DFT results

| Crystal | Symmetry | Case | Theory | Remark | Surface energy σ [J m⁻²] |
|---|---|---|---|---|---|
| hexagonal AlTiSiN | P63mc | (10-10) slab, 7.4 Å thick film | PET-OMAD-S (machine-learned potential) | doubtful: the cells may differ in a second way, such as a distortion that only some of them made, so their differences needn't come from the stated change | 1.46 |
| HfRh2Al5 | I4/mmm | (100) surface, 6.1 Å film | HSE06 | doubtful: it includes the strain energy of another functional's geometry | 2.03 |
| trigonal discandium carbide | P-3m1 | (11-20) slab, 6.6 Å thick film | MACE-MPA-0 (machine-learned potential) | - | 1.44 |
| cubic ScNbRuRh | F-43m | (110) slab, 6.7 Å thick film | r2SCAN | - | 1.88 |
| monoclinic Ti8AlSb2 | C2/m | (100) slab, 13.3 Å thick film | HSE06 | doubtful: it includes the strain energy of another functional's geometry | 1.38 |
| CuP2 | P21/c | (001) surface, 13.7 Å film | MACE-MPA-0 (machine-learned potential) | - | 0.89 |
| CaYS2 | P63/mmc | (11-20) surface, 5.8 Å film | r2SCAN | - | 1.07 |
| rhombohedral La2CoSi | R3m | (11-20) slab, 8.1 Å thick film | PBEsol | - | 1.06 |
| monoclinic FePTe | P21/c | (001) slab, 8.2 Å thick film | PBEsol | - | 1.25 |
| monoclinic lanthanum sulfide | C2/m | (010) slab, 12.6 Å thick film | r2SCAN+SOC | doubtful: it includes the strain energy of another functional's geometry | 0.44 |
| tetragonal Ta8Ag | I4/mmm | (110) slab, 13.6 Å thick film | EAM (force field) | - | 2.16 |
| Rh3Al4 | R-3m | (0001) surface, 20.2 Å film | r2SCAN | - | 1.62 |
| tetragonal ZrTi2C3 | I4/mmm | (110) slab, 6.7 Å thick film | r2SCAN | - | 1.63 |
| tetragonal Zr3RuFe2 | P4/mmm | (101) slab, 6.0 Å thick film | HISS | doubtful: it includes the strain energy of another functional's geometry | 2.07 |
| TiVMoCo | P4mm | (110) surface, 4.3 Å film | optB86b-vdW | doubtful: it includes the strain energy of another functional's geometry | 2.53 |
| tetragonal Pb2SeTe | I41/amd | (100) slab, 15.7 Å thick film | PET-OMat-S (machine-learned potential) | - | 0.14 |
| trigonal Ta4Al2CN | P-3m1 | (11-20) slab, 6.0 Å thick film | r2SCAN+SOC | doubtful: it includes the strain energy of another functional's geometry | 2.66 |
| monoclinic PtNiCu2Al6 | Cm | (010) slab, 6.2 Å thick film | LDA | doubtful: it includes the strain energy of another functional's geometry | 1.72 |
| Sr4Au2N | I4/mmm | (001) surface, 15.7 Å film | HISS | doubtful: it includes the strain energy of another functional's geometry | 0.36 |
| tetragonal LiYS2 | I41/amd | (100) slab, 10.8 Å thick film | PBEsol | - | 0.51 |
| trigonal Hf10Ga6C | P-31m | (11-20) slab, 7.9 Å thick film | r2SCAN | - | 2.12 |
| hexagonal InAu2Sb | P-6m2 | (11-20) slab, 8.6 Å thick film | LDA | doubtful: it includes the strain energy of another functional's geometry | 0.85 |
| tetragonal Sr4SbTe2Cl | I4/mmm | (100) slab, 16.3 Å thick film | SevenNet-0 (machine-learned potential) | - | 0.23 |
| tetragonal LaRuSn3 | I4mm | (100) slab, 4.7 Å thick film | PET-OMat-S (machine-learned potential) | - | 0.77 |
| hexagonal CmCl3 | P63/m | (0001) slab, 6.2 Å thick film | HISS | doubtful: it includes the strain energy of another functional's geometry | 0.41 |
| monoclinic Ti4Ta4W3 | C2/m | (110) slab, 13.4 Å thick film | PBEsol | - | 2.74 |
| tetragonal MgAgCu2 | I-4m2 | (100) slab, 5.8 Å thick film | MACE-MPA-0 (machine-learned potential) | - | 1.00 |
| Pd2NiTe2 | Ibam | (110) surface, 10.9 Å film | HSE06 | doubtful: it includes the strain energy of another functional's geometry | 0.67 |
| Hf2TaSi2 | P4/mbm | (100) surface, 13.6 Å film | rMS-RPBEl | doubtful: it includes the strain energy of another functional's geometry | 2.68 |
| BaCrO4 | I41/amd | (110) surface, 5.6 Å film | PET-OMAD-S (machine-learned potential) | - | 0.34 |
| monoclinic Ta4W3Mo4 | C2/m | (110) slab, 8.9 Å thick film | MACE-MPA-0 (machine-learned potential) | - | 3.03 |
| monoclinic aluminum niobate | C2/c | (010) slab, 15.1 Å thick film | PBEsol | - | 1.74 |